{"compound": "reaction Al(CH3)* → Al* + CH3* on Al-terminated RuAl(100)", "method": "RPBE//rev-vdW-DF2", "reaction barrier measured from the adsorbed reactant [eV]": 0.21}
{"compound": "Me-amd* + SiH* formation from SiHN(C(CH3)(NCH3))(CH3)* on a (0001)-oriented Ru surface", "system": "Me-amd: N,N'-dimethylacetamidinate", "method": "rev-vdW-DF2", "remark": "this method missed its lab check", "reaction barrier measured from the adsorbed reactant [eV]": 0.33}
{"compound": "bond scission of adsorbed CH2OH that gives CHOH* and H* on molybdenum (111)", "method": "rev-vdW-DF2", "remark": "this method missed its lab check", "reaction barrier measured from the adsorbed reactant [eV]": 0.64}
{"compound": "the reaction BHF* → BF* + H* on Rh(211)", "method": "optB88-vdW//rev-vdW-DF2", "remark": "the same calculation in rev-vdW-DF2 missed its lab check; the saddle is mainly another motion than the bond's breaking", "reaction barrier measured from the adsorbed reactant [eV]": 0.02}
{"compound": "the reaction SiCl2I2* → SiClI2* + Cl* on Si-terminated Mo3Si(110)", "method": "r2SCAN+rVV10//rev-vdW-DF2", "remark": "the same calculation in rev-vdW-DF2 missed its lab check; the barrier may be too low, as DFT didn't follow the whole path", "reaction barrier measured from the adsorbed reactant [eV]": 0.47, "transition-state energy referenced to the vapor-phase reactant [eV]": -1.58}
{"compound": "the reaction SiHI2* → SiHI* + I* on Ni/Si-terminated NiSi(111)", "method": "rev-vdW-DF2", "remark": "this method missed its lab check", "reaction barrier measured from the adsorbed reactant [eV]": 0.09}
{"compound": "Si2Cl6* → SiCl2SiCl3* + Cl* on the Si-terminated tetragonal MoSi2(112) surface", "method": "RPBE//rev-vdW-DF2", "remark": "the saddle is mainly another motion than the bond's breaking; the reactant is unbound in this method, so this means little", "reaction barrier measured from the adsorbed reactant [eV]": 0.79}
{"compound": "bond scission in Mo(NH2)(HF)F* to give Mo(NH2)F* and HF* on a β-Mo2N(001) slab terminated by Mo and N atoms", "method": "r2SCAN+rVV10//rev-vdW-DF2", "remark": "the same calculation in rev-vdW-DF2 missed its lab check", "reaction barrier measured from the adsorbed reactant [eV]": 0.16}
{"compound": "reaction C6H6* → cyclo[CCHCHCHCHCH]* + H* on Si-terminated tetragonal WSi2(112)", "method": "rev-vdW-DF2", "remark": "this method missed its lab check", "reaction barrier measured from the adsorbed reactant [eV]": 1.36, "transition-state energy referenced to the vapor-phase reactant [eV]": 0.37}
{"compound": "cleavage of adsorbed cyclo[CH(SiH)CHCHCHCH] into adsorbed cyclopentadienyl and adsorbed SiH on the Si-terminated TaSi2(10-12) surface", "method": "r2SCAN+rVV10//rev-vdW-DF2", "remark": "the same calculation in rev-vdW-DF2 missed its lab check", "reaction barrier measured from the adsorbed reactant [eV]": 0.70}
{"compound": "H2* → 2 H* on N/Ti-terminated TiN(100)", "method": "r2SCAN+rVV10//rev-vdW-DF2", "remark": "the same calculation in rev-vdW-DF2 missed its lab check", "reaction barrier measured from the adsorbed reactant [eV]": 0.85, "transition-state energy referenced to the vapor-phase reactant [eV]": 0.68}
{"compound": "H transfer from adsorbed cyclo[CH2CH2CH2CH2CH2] to the Si-terminated IrSi(011) surface (indexed with b < a < c) to form adsorbed cyclo[CH2CH2CH2CH2CH]", "method": "rev-vdW-DF2", "remark": "this method missed its lab check", "reaction barrier measured from the adsorbed reactant [eV]": 0.94, "transition-state energy referenced to the vapor-phase reactant [eV]": 0.44}
{"compound": "the reaction CH4* → CH3* + H* on Ir(111) precovered with 7.8 CH per nm²", "system": "1.03 nm² cell", "method": "RPBE//rev-vdW-DF2", "reaction barrier measured from the adsorbed reactant [eV]": 1.62, "reverse barrier referenced to the products adsorbed separately [eV]": 0.73, "transition-state energy referenced to the vapor-phase reactant [eV]": 1.68, "transition-state energy relative to that on the clean surface, both referenced to the gas phase [eV]": 0.68}
{"compound": "the reaction AlH3Cl* → AlH3* + Cl* on Cu(111)", "method": "RPBE//rev-vdW-DF2", "reaction barrier measured from the adsorbed reactant [eV]": 0.83}
{"compound": "reaction CHC* → CH* + C* on Co/Si-terminated CoSi(100) precovered with 12.8 Si per nm²", "system": "1.17 nm² cell", "method": "optB88-vdW//rev-vdW-DF2", "remark": "the same calculation in rev-vdW-DF2 missed its lab check on clean surfaces' barriers; the barrier may be too high, as the path starts above the reactants' lowest state", "reaction barrier measured from the adsorbed reactant [eV]": 1.31, "transition-state energy relative to that on the clean surface, both referenced to the gas phase [eV]": -0.19}
{"compound": "the reaction Al(N(CH3)2)* → Al* + N(CH3)2* on Al/Ni-terminated NiAl(110)", "method": "r2SCAN+rVV10//rev-vdW-DF2", "remark": "the same calculation in rev-vdW-DF2 missed its lab check; the saddle has no imaginary mode on a rigid slab", "reaction barrier measured from the adsorbed reactant [eV]": 1.51}